Calculated properties

- NbNi2Si3 in R3m: DFT-r2SCAN E<sub>f</sub> -0.37 eV/atom
- Au<sub>2</sub>V in Cmcm, orthorhombic: DFT (LDA) magnetic moment 0.00 μB per atom
- Na2Se in Pn-3m, on the lattice of Ag2Se: M11 calculated band gap 6.86 eV
- AgAuNiSn in P3m1, at 5 GPa: r²SCAN-L volume 17.1 A^3/atom